{"formula": "gaseous CF2BrCF2Br", "case": "name: 1,2-dibromotetrafluoroethane", "xc": "binary-encounter-Bethe (BEB) theory on Hartree-Fock orbitals with an ωB97M-V threshold", "remark": "not checked against measurements", "maximum total electron ionization cross section σ_max [Å²]": 13.0, "electron energy E_max at peak ionization cross section [eV]": 90}
{"formula": "gaseous NCO", "case": "name: the neutral radical of the isocyanato ligand", "xc": "binary-encounter-Bethe (BEB) theory on Hartree-Fock orbitals with an ωB97M-V threshold", "maximum total electron ionization cross section σ_max [Å²]": 3.90}
{"formula": "gaseous SiH2(OH2)", "case": "name: aquadihydridosilicon", "xc": "binary-encounter-Bethe (BEB) theory on Hartree-Fock orbitals with an ωB97M-V threshold", "remark": "not checked against measurements", "maximum total electron ionization cross section σ_max [Å²]": 7.26, "electron energy E_max at peak ionization cross section [eV]": 59}
{"formula": "gaseous IrCl3", "case": "name: iridium trichloride", "xc": "binary-encounter-Bethe (BEB) theory on Hartree-Fock orbitals with an ωB97M-V threshold", "remark": "not checked against measurements; Hartree-Fock's electronic state may differ from DFT's", "maximum total electron ionization cross section σ_max [Å²]": 13.4, "electron energy E_max at peak ionization cross section [eV]": 76}